First-principles data

We ran r2SCAN meta-GGA on Y2CO (C2/c, No. 15) and found that its Re εr at 633 nm wavelength is 5.7 and its optical dielectric constant (imaginary part, 633 nm) is 6.2.
When Sc2RhPtGa4 (Amm2, No. 38) is calculated with r2SCAN meta-GGA, the Re εr at 633 nm wavelength is -2.3 and the optical dielectric constant (imaginary part, 633 nm) is 18.
When NbNiRu (Amm2, No. 38) is calculated with r2SCAN meta-GGA, the Re εr at 633 nm wavelength is 2.1 and the optical dielectric constant (imaginary part, 633 nm) is 42.
We ran r2SCAN meta-GGA on PdAu3Zn2 (C2/m, No. 12) and found that its Re εr at 633 nm wavelength is -13 and its optical dielectric constant (imaginary part, 633 nm) is 11.